First-principles data

Crystal & Case & Theory & Remark & Result \\
\hline
lanthanum substitution for nickel at the NiSi(100)/Si(111) interface & sheet concentration of 1.3×10¹⁴ atoms/cm² & r²SCAN & another sort of site lies lower; the contact is strongly strained; an idealized interface; this method failed its lab check & impurity segregation energy (interface minus bulk NiSi) -2.59 eV \\
interface between VRh and β-Ga$_2$O$_3$(001) & - & r2SCAN with HSE06 band edges & this method failed its lab check & Φ$_{Bn}$ -0.10 eV; Φ$_{Bp}$ 4.29 eV \\